First-principles data

[transition-state theory on optB88-vdW//r2SCAN+rVV10] clean (100)-oriented TiN surface, reaction Ru(tmm)(CO)3 → Ru(tmm)(CO)2* + CO* (Ru(tmm)(CO)3 = tricarbonyl(trimethylenemethane)ruthenium) at a full inhibitor layer of phenol (bound by phenol → C6H5O* + ½ H2; 5.6 per nm²), 1.78 nm² supercell, gas pressure 10 Pa (remark: not checked against measurements; a surface atom is drawn up, over an unknown barrier; from a constrained structure, not a true saddle; with estimated vibrations): activation energy for reaction out of the adsorbed state from the Arrhenius equation at 250 °C = 5.99 eV, decadic logarithm of the rate coefficient in s⁻¹ for reaction out of the adsorbed state at 250 °C = -46.4, log10 of the reactive uptake coefficient at 250 °C = -59.9
[transition-state theory on r2SCAN+rVV10] a-HfO2 slab with 6.7 surface OH per nm², reaction HfCl4 → HfCl3* + Cl* at a full inhibitor layer of pinacolborane (bound by HBpin + H* → BC6H12O2* + H2; 3.3 per nm²), less one molecule per cell,, 1.19 nm² supercell, gas pressure 10 Pa (remark: not checked against measurements; from a constrained structure, not a true saddle; one patch of a glass that a learned potential made; the product can fall back, so it assumes a further step that takes 1 s; the top may be a constrained point on the way into the layer; with estimated vibrations): log10 of the net rate per site in s⁻¹ at 150 °C, ignoring competing reactions = 0.9, log10 of the net rate per site in s⁻¹ at 250 °C, ignoring competing reactions = -1.9, log10 of the net rate per site in s⁻¹ at 350 °C, ignoring competing reactions = -3.7
[transition-state theory on rev-vdW-DF2//r2SCAN+rVV10] bare Ru(0001) slab, reaction [C6H9]* + RuO4 → [C6H9]O2RuO2* at a full inhibitor layer of 1-hexyne (bound by BuCCH → C6H9* + ½ H2; 6.3 per nm²), less one molecule per cell,, 1.57 nm² supercell, gas pressure 10 Pa (remark: not checked against measurements; from a constrained structure, not a true saddle; the adsorbed precursor is ionized, so this holds only at about one per cell; the rate leaves out the wait in a deeper state, so may be far too fast; the top may be a constrained point on the way into the layer; with estimated vibrations): activation energy for reaction out of the adsorbed state from the Arrhenius equation at 250 °C = 0.38 eV, decadic logarithm of the rate coefficient in s⁻¹ for reaction out of the adsorbed state at 250 °C = 8.4
[transition-state theory on HSE06-D3(BJ)//r2SCAN+rVV10] a-SiO2 slab with 4.1 surface OH per nm², reaction O-H* + Ta(NtBu)(NMe2)3 → O-Ta(NHtBu)(NMe2)3* (Ta(NtBu)(NMe2)3 = (tert-butylimido)tris(dimethylamido)tantalum) at a full inhibitor layer of (dimethylamino)trimethylsilane (bound by SiMe3(NMe2) + H* → SiC3H9* + C2H7N; 2.8 per nm²), 1.45 nm² supercell, gas pressure 10 Pa (remark: not checked against measurements; one patch of a glass that a learned potential made; the product can fall back, so it assumes a further step that takes 1 s; the slab has a lower form; with estimated vibrations): log10 of the net rate per site in s⁻¹ at 150 °C, ignoring competing reactions = -33.2, log10 of the net rate per site in s⁻¹ at 250 °C, ignoring competing reactions = -30.2, log10 of the net rate per site in s⁻¹ at 350 °C, ignoring competing reactions = -28.1
[r2SCAN+rVV10] bare Cu(111), bis(ethylcyclopentadienyl)ruthenium adsorbed on a full inhibitor layer of butylsilane (bound by SiH3(nBu) → SiC4H11* + ½ H2; 6.1 per nm²), less one molecule per cell,, 1.48 nm² cell: shortest H(molecule)–H(inhibitor) distance = 2.13 Å, vertical distance of the precursor's Ru above the undisturbed layer's highest heavy atom = 2.4 Å, net Bader charge of the adsorbed molecule = 0.00 e
[transition-state theory on ωB97M-V//r2SCAN+rVV10] a-Al2O3 at 7.2 OH nm⁻² with surface-bound O-Mo(PhEt)(PhEt·H)* from the bis(ethylbenzene)molybdenum + O-H* step that moves H onto a PhEt ring, H2 adsorbed, 2.22 nm² supercell, gas pressure 10 Pa (remark: not checked against measurements; one patch of a glass that a learned potential made; the slab has a lower form): base-10 logarithm of the equilibrium fractional coverage of the intact adsorbate at 250 °C, without reactions = -7.4
[transition-state theory on r2SCAN+rVV10] bare W(110) slab, triisobutylaluminium adsorbed on a full inhibitor layer of aniline (bound by aniline → C6H6N* + ½ H2; 2.7 per nm²), cell footprint 1.48 nm² (remark: not checked against measurements; with estimated vibrations): Arrhenius E_des for intact molecular desorption at 250 °C = 1.55 eV, log10 of the prefactor of molecular desorption in s⁻¹ at 250 °C = 20.7, log10 of the rate constant for non-dissociative desorption in s⁻¹ at 150 °C = 2.2, log10 of the rate constant for non-dissociative desorption in s⁻¹ at 250 °C = 5.8, log10 of the rate constant for non-dissociative desorption in s⁻¹ at 350 °C = 8.2